Calculated properties

At the PBEsol ΔSCF on r2SCAN geometries level, P incorporated on the Ge sublattice neighboring H in an interstitial position (P$_{\mathrm{Ge}}$–H$_{\mathrm{i}}$) in zinc blende Si$_{0.5}$Ge$_{0.5}$ (an ordered alloy, charge 0, atom: P with 3 Si at 2.31 Å, part of the defect) (remark: such values missed their lab check, which had only other elements; one k-point can split like atoms by about 0.3 eV) shows a ΔE$_{B}$(P 2p) relative to P_Ge (q = +1) of -1.08 eV.
At the DFT-r2SCAN level, an O atom (bonded to 1 Ga and 2 Zn; 2.84 Å from the defect) at an O vacancy (charge 0; the missing O was bonded to 2 In, 1 Ga and 1 Zn; nearest metals In at 1.8 Å, Zn at 1.9 Å, Ga at 2.2 Å, In at 2.7 Å and Zn at 3.2 Å) in amorphous InGaZnO$_{4}$ (remark: not checked against measurements; a learned potential made the glass; with the core hole its sign may differ) shows an initial-state O 1s core-level binding energy shift relative to the O average in the defect-free film of -0.16 eV and a ΔE$_{B}$(O 1s, initial state) with respect to the same site in the defect-free cell of 0.13 eV.
According to r2SCAN+rVV10, an inhibitor layer of butylamine (bound by BuNH2 + OH* → C4H10N* + H2O) on amorphous HfO2 with 6.7 OH per nm² (1.19 nm² cell, 0.8 molecules per nm²) (remark: one patch of a glass that a learned potential made) has a top of the occupied states of the slab on the absolute (vacuum) energy scale of -5.65 eV and a conduction band minimum of the slab relative to vacuum of -1.36 eV.
According to HISS, N_O in amorphous In-Zn oxide (In:Zn = 1:1) (at an O site originally bonded to Zn at 1.93 Å, In at 2.11 Å, In at 2.13 Å, In at 2.62 Å) (remark: a learned potential made the glass; not checked against measurements, and a related check on crystals missed; a single hole may be bound too weakly; one site in one model) has an effective Hubbard correlation energy U of the defect of 0.40 eV.
At the DFT-r2SCAN level, ZrO$_{2}$ in space group Pca2₁ (No. 29) ((101) film at -3% biaxial strain, single domain, axis 1 the long one and 3 along the polarization as counted from fluorite) (remark: not checked against measurements) shows a piezoelectric tensor element e33 of -2.10 C/m², a piezoelectric tensor element e31 of -1.80 C/m², a piezoelectric tensor element e32 of -2.75 C/m², a piezoelectric tensor element e15 of -0.30 C/m² and a piezoelectric tensor element e24 of 0.71 C/m².
According to r2SCAN+rVV10, wurtzite AlN with Mg on 25% of the cation sites and Ta on 12.5% of the cation sites ((0001) film at +2% biaxial strain, one quasi-random Al30Mg12Ta6N48 cell, lowest unconstrained path found for polarization reversal in 48 formula units) has a V$_{TS}$ per cation of 23.14 Å3, an axial ratio c/a of the saddle-point configuration of 1.511 and a calculated band gap (at the transition state) of 2.11 eV.
At the PBE0-D3(BJ) level, gaseous GaMe2(OSiMe3) shows a coordination bond length Ga-C, central atom to ligand of 1.944 angstrom, a coordination bond length Ga-O, central atom to ligand of 1.789 angstrom, an IAO atomic charge at the Ga center of 1.04 e and an atoms-in-molecules (AIM) charge of the central Ga atom of 1.49 e.
According to ωB97M-V//ωB97X-D3(BJ), the gas-phase dissociation BH(CO) → B(CO) + H (remark: not checked against measurements) has a bond dissociation energy (BDE) at 0 K of 4.53 eV.
At the r2SCAN on r2SCAN+rVV10 geometries level, a surface Si atom (bonded to 3 O and C; 2.2 Å below the surface's top heavy atom; one of 4 alike) of α-cristobalite SiO2(101) with 4.9 Si-CH3 per nm² shows an initial-state Bader charge of Si (no core hole) of 3.13 e and a Bader charge of Si with the core hole (hole charge included) of 3.04 e.
According to DFT-r2SCAN, polar orthorhombic (Pca21) HfO2 with Al on 12.5% of the cation sites and compensating vacancies on 3.12% of the O sites (stress-free, one quasi-random Hf28Al4O62 cell, single domain, axis 1 the long one and 3 along the polarization as counted from fluorite) (remark: not checked against measurements; a more distorted form of the stress-free polar phase is lower) has an elastic constant C$_{44}$ of 84 GPa, an elastic constant C$_{55}$ of 32 GPa and an elastic constant C$_{66}$ of 89 GPa.
At the HSE06 on r2SCAN geometries level, an O atom (bonded to 1 Ga and 3 Zn; 2.81 Å from the defect) at interstitial H (charge -1; as H on metal; nearest metals Zn at 1.6 Å, Zn at 1.8 Å, Zn at 2.6 Å, Ga at 2.9 Å and Zn at 3.2 Å) in amorphous Ga-Zn oxide (Ga:Zn = 1:5) (remark: such values missed their lab check; a learned potential made the glass; usually not the lowest form at this charge) shows a ¹⁷O quadrupolar coupling constant C_Q of -3.46 MHz.
According to r2SCAN-D4//ωB97X-D3(BJ), the silylation channel of the gas-phase WOF$_{4}$ + SiH$_{4}$ reaction leading to WO(SiH$_{3}$)F$_{3}$ + HF (remark: not checked against measurements) has a heat of reaction ΔH at 298 K of 141.3 kJ mol⁻¹.
At the RPBE//r2SCAN+rVV10 level, the etch step *Zn + *OH + HF(g) → *Zn-F + H2O(g) (HF turning OH into H2O) on hydroxylated wurtzite ZnO(0001), with 5.6 bridging OH per nm² (1.08 nm² cell) (remark: not checked against measurements; a higher saddle may lie on the way; the polar slab has an unscreened field; the product is barely a minimum; the saddle covers only a later part of the step; the saddle covers only part of the step) shows a reverse barrier from the adsorbed products of -0.01 eV.
At the ωB97X-D3(BJ) level, gaseous ReO3Cl⁻ (doublet, anion of: chlorotrioxorhenium) shows a shortest Re–O bond length (central atom to ligand) of 1.717 angstrom, a longest Re–O distance from the central atom to a ligand of 1.760 angstrom, a r(Re-Cl) of 2.340 angstrom, a smallest ∠(Cl–Re–O) of 91 deg, a maximum Cl-Re-O angle of 113 deg and a smallest O–Re–O valence angle of 110 deg.
At the r2SCAN+rVV10 with HSE06 band edges level, interstitial Ru in ZnTe (space group F-43m) (remark: a lower state may be missing; a further charge may be stable) shows a highest stable defect charge state of 2 e.
According to DFT-HSE06, B incorporated on the Si sublattice neighboring C incorporated on the N sublattice (BSi–CN) in beta-Si$_{3}$N$_{4}$ (in its lowest form at each charge) (remark: not checked against measurements) has a defect relaxation volume in charge state +1 at E$_{F}$ = E$_{VBM}$ of -2.4 Å3 and a relaxation volume of the defect with charge +1, electron chemical potential at the CBM of -0.2 Å3.